First-principles data

Crystal  Space group  System  Method  Remark  Total spin moment per cell [μ_B]  Maximum site-projected spin moment [μ_B]
Ga₂AlP₃  #156  neutral missing Al atom (site 1 of 2), 36-atom simulation cell  PBE  doubtful: the moment doesn't fit the electron count, so bands are partly filled on this k-mesh  1.376  0.151
GaAl3N4  Pm  Zn substituting for Al (site 3 of 3), 1 in 12  PBEsol  doubtful: the moment doesn't fit the electron count, so bands are partly filled on this k-mesh  0.756  0.141
B4 zinc oxide  -  N substitutional on O, N doping level: 25%  LDA  doubtful  0.190  0.094
tetragonal CsAuCl₃ perovskite  #139  neutral Cu at an interstitial site, 30-atom simulation cell  PBEsol  doubtful  0.396  0.079